Computed values

Formula; Symmetry; Case; Functional; Result
cubic diamond (carbon); -; substitutional vanadium impurity, charge -1, spin 1, about Td symmetry, nucleus: C with 4 C at 1.52 to 1.54 Å, 5.06 Å from the atom with the most spin, mean of 12 alike; HSE06; "isotropic HFCC for ¹³C 0.61 MHz; dipolar ¹³C hyperfine coupling constant T (A∥ = a_iso + 2T) 0.11 MHz; N↑ − N↓ in the atom's Voronoi cell 0.000 electrons"
4H-SiC; P63mc; C on Si's site next to Sc on Si's site, 4H polytype, charge 0, spin 1/2, on the hexagonal site of Si and the quasi-cubic site of Si, about Cs symmetry, nucleus: C with 4 Si at 1.88 Å, 2.9 Å from the atom with the most spin, mean of 2 alike; HSE06; "isotropic HFCC for ¹³C 18.6 MHz; dipolar ¹³C hyperfine coupling constant T (A∥ = a_iso + 2T) 4.98 MHz; N↑ − N↓ in the atom's Voronoi cell 0.045 electrons; l = 0 projected spin population in the atom's PAW sphere 0.003 electrons; N_p↑ − N_p↓ in the atom's PAW sphere 0.026 electrons"